Simulation summary

DFT (r2SCAN) gives hexagonal Ga1 N2 Ni1 Ti4 (#187) an elastic constant (C11) of 316 GPa, an elastic constant (C12) of 126 GPa, an elastic constant (C13) of 106 GPa, an elastic constant (C33) of 334 GPa and an elastic constant (C44) of 77.8 GPa.